In2AlGaS6 (R3)
functional: r²SCAN+D4
average electron effective mass: 0.14 m₀

BiSbSeTe2 (P2/m), sheet, 2 layers
functional: PBE+D3(BJ)
average electron effective mass: 0.09 m₀

Na4O12IBr3 (R3)
functional: PBE
remark: doubtful
average electron effective mass: 2.46 m₀

Tl2InSbS4 (I-42m)
functional: WC
remark: doubtful
average electron effective mass: 0.38 m₀

Si3SnC2 (P321)
functional: LDA
average electron effective mass: 0.41 m₀

GaAl4As3Sb2 (R3m)
functional: PBE
average electron effective mass: 0.07 m₀

HfZrSn2S8 (Pm)
functional: rev-vdW-DF2
average electron effective mass: 0.72 m₀

BaSrF4 (R-3m)
functional: LDA
average electron effective mass: 0.47 m₀

NaLiTaNbS6 (R3)
functional: optB88-vdW
average electron effective mass: 0.60 m₀

InGaBAl3P6 (Cm)
functional: rSCAN
average electron effective mass: 0.27 m₀

In2AlPAs2 (P3m1)
functional: revPBE
average electron effective mass: 0.04 m₀

HfGe5N4O6 (Cm)
functional: PBE
average electron effective mass: 0.25 m₀